compound & space group & system & expt. & theory & remark & vacuum work function [eV] \\
\hline
RuNi2Cu2 & R-3m & (10-11) surface, 6.6 Å film & - & rev-vdW-DF2 & - & 4.9 \\
Ta2NbAsP2 & - & slab cut parallel to the (010) plane, film thickness ca. 15 Å, Miller–Bravais indices {10-10} in the underlying hexagonal lattice & - & hybrid DFT (HSE06) & - & 4.1 \\
MnCo3Ga4 & P4/mmm & (110) surface, 7.9 Å film & - & DFT (r2SCAN) & - & 4.6 \\
SrPdP & P63/mmc & (11-20) surface, 10.2 Å film & - & DFT (r2SCAN) & - & 3.6 \\
RuNi4Al5(1 0 1) & P4/mmm & slab thickness = 11.4 Å & - & r²SCAN+rVV10 & - & 4.5 \\
NbPtS2Se2 & Pm & atomically thin sheet, 3L & - & r²SCAN+D3(BJ)+SOC & doubtful & 5.2 \\
C40 CrSi2(0001) & - & slab thickness = 6.3 Å & CrSi2 (C40, P6222): work function = 3.9 eV & DFT-LDA & - & 4.5 \\
L12 NbRu3 & Pm-3m & (311) surface, 5.8 Å film & - & hybrid DFT (HSE06) & - & 4.3 \\
LaAuCu2(11-20) & R3m & slab thickness = 6.4 Å & - & optPBE-vdW & - & 3.6 \\
Mg5Cu4Zn(1 0 1) & P4/mmm & slab thickness = 9.2 Å & - & DFT (r2SCAN) & - & 3.8 \\
CoPdNi2 & P3m1 & (11-20) surface, 5.1 Å film & - & DFT (r2SCAN) & - & 4.4 \\
CrN & I4/m & (100) surface, 11.2 Å film & - & SOGGA & - & 4.4 \\
Pt7Ag6 & R-3m & (10-11) surface, 13.5 Å film & - & r²SCAN+SOC & - & 4.7 \\
YAu4Zn3(10-10) & R-3m & slab thickness = 3.8 Å & - & DFT (PBEsol) & - & 4.4 \\
SrPtZn(1 0 0) & P4/nmm & slab thickness = 8.7 Å & - & DFT (PBEsol) & - & 3.2 \\
Ni5Zn2As & I4/mmm & (100) surface, 3.6 Å film & - & DFT-LDA & - & 4.9 \\